Q: What does TASK on r2SCAN+rVV10 geometries give for hexagonal MoS₂ (2H, P63/mmc) with 6.25% O occupancy of the S site (2.3×10²¹ O atoms/cm³) (layered bulk, neutral dopants in a periodic supercell, undoped r2SCAN+rVV10 lattice parameters, without SOC) (remark: not checked against measurements)?
A: The scattering potential of the dopant for conduction electrons (product of cell volume and r.m.s. matrix element, wave vector change 1.14 Å⁻¹, 0.02 eV from the band edge) is 15 eV Å³.

Q: What does HSE give for the Si_Al–Hf_Al pair in wurtzite aluminum nitride (lowest formation energy configuration for each q) (remark: its two charges lie on unlike sites or axes; not checked against measurements)?
A: The transition level ε(0/1-) measured from the VBM is 4.90 eV, the pressure coefficient of the energy separation from the VBM up to the (0/-1) level is 28 meV/GPa and the pressure coefficient of EC − ε(0/-1) is 16 meV/GPa.

Task: estimate the r2SCAN with half a core hole result for an O atom (neighbours Ga at 1.84 Å (which has 4 O), Zn at 1.91 Å (3 O), Zn at 1.92 Å (4 O); 3.41 Å from the defect) at an O vacancy (charge +2; the missing O was bonded to 1 Ga and 3 Zn; nearest metals Zn at 2.3 Å, Zn at 2.8 Å, Zn at 3.3 Å, Zn at 3.3 Å and Zn at 3.6 Å) in amorphous gallium-zinc oxide (1:2 Ga:Zn) (remark: such values missed their lab check; a learned potential made the glass; includes a lasting rearrangement of the glass).
Answer: shift in the O K-edge absorption threshold with respect to the same atom without the defect 0.39 eV and centre-of-gravity shift of the O K-edge absorption spectrum with respect to the same atom in the defect-free cell 0.06 eV

Q: What does r2SCAN+rVV10 on rev-vdW-DF2 geometries give for an ordered monolayer of the thiol C12H26S (R-SH → RS* + ½ H2, R = dodecyl) on clean Co(0001) (Γ = 3.81 molecules nm⁻², 1/cell) (remark: this kind of calculation missed its lab check; such changes were mostly too negative)?
A: The work-function modification Δϕ due to the coating is -1.88 eV.